First-principles data

r2SCAN run on tantalum metal (P42/mnm), He–vacancy complex, lowest in energy of the symmetry-distinct Ta sites, He–Ta coordination number 2 finished: shortest helium-tantalum distance = 2.01 Å, He offset from the closest perfect-lattice Ta position (a vacancy) = 0.84 Å